DFT results

According to hybrid DFT (HSE06), Mn₂V₃AlS₈ [No. 166] (in the unit cell of Mn₂Cr₃AlS₈) has a theoretical Eg of 1.45 eV.
According to hybrid DFT (HSE06), GaAl₃BAs₅ [No. 160] (R3m configuration, 14% heteroatomic pairs) has a lattice parameter a of 3.895 Å, a c-axis length of 48.02 Å, a ρ of 4.234 g/cm3 and a mean distance to the closest neighbouring atom of 2.336 Å.